[RPBE] O on an interstitial site of the Al-terminated θ-CuAl2(001) / Ta-terminated WC-type TaN(0001) coincidence interface, solute coverage 1 atom per 1.08 nm², 3:15 coincidence cell, 15° rotation, TaN strained 0.1% and -3.7% (remark: not checked against measurements; an idealized interface, with no sites tried inside the TaN): segregation energy from an interstitial site in bulk CuAl2 (negative if bound) (most stable site) = -0.76 eV